{"compound": "water-solvated [Cu(NCS)(H2O)3] complex", "system": "distorted tetrahedral, singlet, ligand bound by 1 N; ligand, in any protonation state: thiocyanate", "method": "B3LYP-D4/C-PCM with no outer waters", "interatomic distance from Cu to the ligand's N donor atom [Å]": 1.878, "shortest copper–water bond length [Å]": 2.206, "maximum Cu–O distance to coordinated water [Å]": 2.232}